* rock-salt CsF, (001) biaxial strain, ε = +3%: HSE06@PBE calculated Eg (direct) 7.553 eV
* calcium magnesium fluoride (CaMgF4) [P4/mmm], (100) biaxial strain, ε = -2%: WC calculated Eg (direct) 6.210 eV
* indium gallium aluminum nitride (InGaAlN3) [P3m1], (11-20) in-plane biaxial strain of +1.5%, no out-of-plane cell relaxation: GGA-PBEsol calculated Eg (direct) 1.381 eV
* In2GaAlAs3P [Cm]: r2SCAN meta-GGA calculated Eg (direct) 0.990 eV
* potassium zinc phosphide (K4ZnP2) [R-3m], shear strain of +1.5% between the [0001] and [1-100] directions: SCAN calculated Eg (direct) 1.395 eV
* ZrSiO4 [Cmmm]: B3LYP calculated Eg (direct) 3.465 eV
* rock-salt BaS, uniaxial strain ε = -1% along [110]: GGA-PBE calculated Eg (direct) 2.240 eV; vs observed: unstrained BaS (NaCl structure, Fm-3m): smallest direct gap = 3.94 eV (2 K, at X)
* tetragonal perovskite SrZrO3: GGA-PBE calculated Eg (direct) 3.733 eV
* ZnSiN2 [P3m1]: GGA-PBE calculated Eg (direct) 0.748 eV
* Cd4SeS3 [P-43m]: HSE06@PBE calculated Eg (direct) 1.763 eV
* BiSbS3 [R3m]: MS2 calculated Eg (direct) 0.479 eV
* scandium aluminum antimonide (ScAlSb2) [R3m]: HSE06 hybrid DFT calculated Eg (direct) 1.971 eV
* SiGe [Imm2]: revPBE calculated Eg (direct) 1.199 eV
* aluminum arsenide (AlAs), uniaxial strain ε = -1.2% along [001]: PBE0@PBE calculated Eg (direct) 3.181 eV; vs observed: unstrained AlAs (F-43m): smallest direct gap = 3.0 eV (approximate)
* Mg5ZnO6 [C2/m], -3.6% uniaxial strain along [100], other dimensions held: HSE06@PBE calculated Eg (direct) 6.095 eV
* scandium lutetium oxide (ScLuO3) [P3m1], at the lattice parameters of AlLuO3: r2SCAN meta-GGA calculated Eg (direct) 4.662 eV
* SnGeO2 [Cm]: HSE06@PBE calculated Eg (direct) 2.694 eV
* Al2AsP [P-6m2]: r²SCAN+D3(BJ) (remark: doubtful: the gap is so narrow that the bands may be crossed or inverted) calculated Eg (direct) 0.860 eV
* aluminum gallium phosphide (Al5GaP6) [P31m]: HSE06@PBE calculated Eg (direct) 2.906 eV
* Ga6S7 [P21/m]: GGA-PBEsol (remark: doubtful: the gap is so narrow that the bands may be crossed or inverted) calculated Eg (direct) 0.084 eV
* Tl2O, sheet, +1.5% biaxial strain in its plane: HSE06@PBE calculated Eg (direct) 1.584 eV
* HfGeSi4N8 [I-4], +1.5% uniaxial strain along [001]: GGA-PBEsol calculated Eg (direct) 2.523 eV
* cadmium magnesium sulfide (Cd2MgS3) [P3m1], (0001) biaxial strain, ε = +2.4%: WC calculated Eg (direct) 1.377 eV
* In4Ga4SSe7 [Pm]: DFT-LDA calculated Eg (direct) 0.269 eV